Computed values

Task: estimate the MS-B86bl result for CoFeAs [F-43m, #216].
Answer: net spin moment 0.39 μ_B/atom